{"formula": "6H-ZnSe", "measured": "ZnSe (F-43m): electronic permittivity = 5.7, refractive index = 2.44 (in the infrared)", "xc": "DFT-HSE06", "high-frequency dielectric constant": 6.01, "refractive index (RI)": 2.45, "linear birefringence": 0.008, "below-gap reflectance": 0.177, "electronic polarisability [Å³ per formula unit]": 6.79}
{"formula": "K2Co3V2O8(OH)2", "sg": "C2/m", "xc": "DFT-HSE06", "high-frequency dielectric constant": 3.50, "refractive index (RI)": 1.87, "linear birefringence": 0.054, "below-gap reflectance": 0.092, "electronic polarisability [Å³ per formula unit]": 24.9}
{"formula": "ZnGaON", "sg": "Pmc21", "xc": "DFT-r2SCAN", "high-frequency dielectric constant": 5.06, "ionic dielectric constant ε_ion": 5.39, "refractive index (RI)": 2.25, "linear birefringence": 0.038, "below-gap reflectance": 0.148, "electronic polarisability [Å³ per formula unit]": 6.42}
{"formula": "lanthanum hydride (LaH3)", "sg": "Fm-3m", "xc": "DFT-HSE06", "high-frequency dielectric constant": 9.23, "refractive index (RI)": 3.04, "linear birefringence": 0.000, "below-gap reflectance": 0.255, "electronic polarisability [Å³ per formula unit]": 7.57}
{"formula": "CdZnSe2", "sg": "Pnma", "xc": "r2SCAN and r2SCAN+rVV10", "remark": "has imaginary modes", "high-frequency dielectric constant": 7.12, "refractive index (RI)": 2.67, "linear birefringence": 0.121, "below-gap reflectance": 0.207, "electronic polarisability [Å³ per formula unit]": 15.6, "maximum polar-mode LO frequency ωLO [1/cm]": 243}
{"formula": "neodymium vanadium oxide (NdVO3)", "sg": "P-1", "xc": "r2SCAN+U and HSE06", "high-frequency dielectric constant": 4.91, "ionic dielectric constant ε_ion": 14.3, "refractive index (RI)": 2.22, "linear birefringence": 0.125, "below-gap reflectance": 0.143, "electronic polarisability [Å³ per formula unit]": 8.04}
{"formula": "Rb-Au-Pb compound Rb3AuPb4", "sg": "Pmmn", "xc": "DFT-r2SCAN", "high-frequency dielectric constant": 11.8, "ionic dielectric constant ε_ion": 3.67, "refractive index (RI)": 3.44, "linear birefringence": 1.534, "below-gap reflectance": 0.302, "electronic polarisability [Å³ per formula unit]": 62.0}
{"formula": "cesium manganese fluoride (Cs2MnF5)", "sg": "P4/mmm", "xc": "r2SCAN+U and HSE06", "high-frequency dielectric constant": 2.09, "ionic dielectric constant ε_ion": 3.54, "refractive index (RI)": 1.45, "linear birefringence": 0.012, "below-gap reflectance": 0.033, "electronic polarisability [Å³ per formula unit]": 11.1}
{"formula": "GeSe", "sg": "R3m", "measured": "GeSe (Pnma): refractive index = 4.25 (at 589 nm)", "xc": "DFT-r2SCAN", "high-frequency dielectric constant": 20.2, "ionic dielectric constant ε_ion": 19.1, "refractive index (RI)": 4.49, "linear birefringence": 0.233, "below-gap reflectance": 0.404, "electronic polarisability [Å³ per formula unit]": 9.84}
{"formula": "hafnium titanium oxide (Hf7TiO16)", "sg": "P-1", "xc": "DFT-r2SCAN", "high-frequency dielectric constant": 4.79, "ionic dielectric constant ε_ion": 15.6, "refractive index (RI)": 2.19, "linear birefringence": 0.090, "below-gap reflectance": 0.139, "electronic polarisability [Å³ per formula unit]": 36.2}
{"formula": "Ba2TeSe2", "sg": "I4/mmm", "xc": "DFT-HSE06", "high-frequency dielectric constant": 6.56, "refractive index (RI)": 2.56, "linear birefringence": 0.761, "below-gap reflectance": 0.192, "electronic polarisability [Å³ per formula unit]": 26.4}
{"formula": "KNdP4O12", "sg": "P21", "measured": "refractive index = 1.6 (monoclinic)", "xc": "DFT-r2SCAN", "high-frequency dielectric constant": 2.56, "ionic dielectric constant ε_ion": 3.89, "refractive index (RI)": 1.60, "linear birefringence": 0.017, "below-gap reflectance": 0.053, "electronic polarisability [Å³ per formula unit]": 20.3}
{"formula": "Sr5(BO3)3Cl", "sg": "C2221", "xc": "DFT-r2SCAN", "high-frequency dielectric constant": 2.93, "ionic dielectric constant ε_ion": 6.62, "refractive index (RI)": 1.71, "linear birefringence": 0.023, "below-gap reflectance": 0.069, "electronic polarisability [Å³ per formula unit]": 24.7}
{"formula": "lanthanum platinum chromium oxide (LaPtCrO6)", "sg": "P-31c", "xc": "r2SCAN and HSE06", "high-frequency dielectric constant": 8.87, "ionic dielectric constant ε_ion": 19.3, "refractive index (RI)": 2.98, "linear birefringence": 1.099, "below-gap reflectance": 0.247, "electronic polarisability [Å³ per formula unit]": 20.2}
{"formula": "mercury phosphide (HgP2)", "sg": "P-3m1", "xc": "DFT-HSE06", "high-frequency dielectric constant": 19.6, "refractive index (RI)": 4.43, "linear birefringence": 1.315, "below-gap reflectance": 0.399, "electronic polarisability [Å³ per formula unit]": 14.1}
{"formula": "hafnium zirconium oxide (HfZrO4)", "sg": "Cmmm", "xc": "DFT-r2SCAN", "high-frequency dielectric constant": 4.52, "ionic dielectric constant ε_ion": 25.4, "refractive index (RI)": 2.13, "linear birefringence": 0.132, "below-gap reflectance": 0.130, "electronic polarisability [Å³ per formula unit]": 9.83}
{"formula": "barium scandium fluoride (BaSc2F8)", "sg": "C2/m", "xc": "DFT-HSE06", "high-frequency dielectric constant": 2.55, "refractive index (RI)": 1.60, "linear birefringence": 0.028, "below-gap reflectance": 0.053, "electronic polarisability [Å³ per formula unit]": 11.0}
{"formula": "Cu2GeF6", "sg": "P42/mnm", "xc": "DFT-HSE06", "high-frequency dielectric constant": 2.50, "refractive index (RI)": 1.58, "linear birefringence": 0.011, "below-gap reflectance": 0.051, "electronic polarisability [Å³ per formula unit]": 8.89}
{"formula": "PtSe2", "sg": "R-3m", "xc": "r2SCAN and r2SCAN+rVV10", "high-frequency dielectric constant": 14.4, "ionic dielectric constant ε_ion": 0.68, "refractive index (RI)": 3.80, "linear birefringence": 1.123, "below-gap reflectance": 0.340, "electronic polarisability [Å³ per formula unit]": 13.3}
{"formula": "Rh2O3", "sg": "R-3c", "xc": "DFT-HSE06", "high-frequency dielectric constant": 8.85, "refractive index (RI)": 2.97, "linear birefringence": 0.138, "below-gap reflectance": 0.247, "electronic polarisability [Å³ per formula unit]": 9.14}
{"formula": "Ca2CoSi2O7", "sg": "P-421m", "measured": "refractive index = 1.6764 (at 589 nm, greatest principal value)", "xc": "r2SCAN+U and HSE06", "high-frequency dielectric constant": 2.83, "ionic dielectric constant ε_ion": 8.41, "refractive index (RI)": 1.68, "linear birefringence": 0.022, "below-gap reflectance": 0.065, "electronic polarisability [Å³ per formula unit]": 13.9}
{"formula": "RhPS", "sg": "P213", "xc": "DFT-HSE06", "high-frequency dielectric constant": 13.8, "refractive index (RI)": 3.72, "linear birefringence": 0.000, "below-gap reflectance": 0.332, "electronic polarisability [Å³ per formula unit]": 8.79}
{"formula": "Pr3Si2O8Cl", "sg": "C2/c", "xc": "DFT-HSE06", "high-frequency dielectric constant": 3.37, "refractive index (RI)": 1.84, "linear birefringence": 0.033, "below-gap reflectance": 0.087, "electronic polarisability [Å³ per formula unit]": 21.3}
{"formula": "lead indium iodide (Pb2InI5)", "sg": "I4/mcm", "xc": "DFT-HSE06", "high-frequency dielectric constant": 7.14, "refractive index (RI)": 2.67, "linear birefringence": 0.168, "below-gap reflectance": 0.207, "electronic polarisability [Å³ per formula unit]": 47.4}
{"formula": "Co(SCN)2", "sg": "C2/m", "xc": "DFT-HSE06", "high-frequency dielectric constant": 4.72, "refractive index (RI)": 2.17, "linear birefringence": 0.771, "below-gap reflectance": 0.137, "electronic polarisability [Å³ per formula unit]": 13.8}
{"formula": "Sr4OCl6", "sg": "P63mc", "xc": "r2SCAN and r2SCAN+rVV10", "high-frequency dielectric constant": 2.95, "ionic dielectric constant ε_ion": 4.66, "refractive index (RI)": 1.72, "linear birefringence": 0.009, "below-gap reflectance": 0.070, "electronic polarisability [Å³ per formula unit]": 26.0}
{"formula": "NiIrSbO6", "sg": "P42nm", "xc": "DFT-HSE06", "high-frequency dielectric constant": 6.75, "refractive index (RI)": 2.60, "linear birefringence": 0.140, "below-gap reflectance": 0.197, "electronic polarisability [Å³ per formula unit]": 15.3}
{"formula": "vacancy-ordered double perovskite Cs2TeBr6", "sg": "Fm-3m", "xc": "DFT-HSE06", "high-frequency dielectric constant": 3.92, "refractive index (RI)": 1.98, "linear birefringence": 0.000, "below-gap reflectance": 0.108, "electronic polarisability [Å³ per formula unit]": 37.7}
{"formula": "Sr2Cu2US5", "sg": "C2/m", "xc": "r2SCAN and HSE06", "high-frequency dielectric constant": 6.10, "ionic dielectric constant ε_ion": 8.09, "refractive index (RI)": 2.47, "linear birefringence": 0.232, "below-gap reflectance": 0.180, "electronic polarisability [Å³ per formula unit]": 32.7}
{"formula": "calcium lanthanum oxide (CaLa2O4)", "sg": "Pnma", "xc": "DFT-r2SCAN", "remark": "has imaginary modes", "high-frequency dielectric constant": 4.25, "refractive index (RI)": 2.06, "linear birefringence": 0.068, "below-gap reflectance": 0.120, "electronic polarisability [Å³ per formula unit]": 13.8, "maximum polar-mode LO frequency ωLO [1/cm]": 572}
{"formula": "monoclinic FePO4", "sg": "P21/c", "measured": "FePO4 (heterosite, Pnma): refractive index = 1.86 (at 589 nm, least principal value, natural mineral, may contain Mn)", "xc": "DFT-HSE06", "high-frequency dielectric constant": 3.08, "refractive index (RI)": 1.75, "linear birefringence": 0.034, "below-gap reflectance": 0.075, "electronic polarisability [Å³ per formula unit]": 8.13}
{"formula": "In2S3", "sg": "R-3c", "measured": "In2S3 (I41/amd): electronic permittivity = 6.5; In2S3 (γ, P-3m1): refractive index = 2.84 (300 K, Sb-doped)", "xc": "DFT-HSE06", "high-frequency dielectric constant": 7.48, "refractive index (RI)": 2.73, "linear birefringence": 0.023, "below-gap reflectance": 0.216, "electronic polarisability [Å³ per formula unit]": 18.2}